| Crystal | System | Theory | Remark | Log10 of the uptake rate on W(110) over that on SiO2 (250 °C) | Log10 of the uptake rate on W(110) over that on SiO2 (400 °C) | Log10 of the uptake rate on W(110) over that on SiO2 (550 °C) |
|---|---|---|---|---|---|---|
| clean (110) surface of tungsten in comparison with amorphous SiO₂ bearing 4.1 OH per square nanometer | initial uptake of MoOCl4 after the inhibitor 3-hexyne (100 Pa; a layer with a one-molecule gap in each cell wherever it stays), partial pressure of the precursor: 10 Pa | transition-state theory on r2SCAN+rVV10 (no better than guessing on published processes) | this method missed its lab check on sticking probabilities; first steps on ideal surfaces, not a film's selectivity; one patch of a glass that a learned potential made; the slab has a lower form; this approach missed its lab check on selectivity; uptake on W(110) may be too high | 1.2 | 1.8 | 2.3 |